formula & space group & case & functional & remark & result \\
\hline
La4NiAg & F-43m & (110) surface, no spin & DFT (r2SCAN) & - & γ_surf 0.85 J/m^2 \\
Cu5 La1 Sn1 & Pnma, no. 62 & - & DFT (r2SCAN) & - & shear modulus μ 47 GPa; Young's modulus of elasticity 123 GPa \\
Ni15 O56 Po1 Y16 & R-3m, no. 166 & - & r2SCAN+U & the magnetic order is undecided & largest local moment 0.64 μ_B; net magnetization 0.02 T; magnitude of the spin polarisation of the Fermi-level density of states 100 % \\
Ti4WC4N & C2/m & - & DFT (r2SCAN) & - & crystal density 7.26 g cm⁻³; signed distance to the hull of all other phases (positive above) 25 meV per atom; cohesive energy 7.22 eV/atom; density of states at the Fermi energy 0.35 per eV per atom \\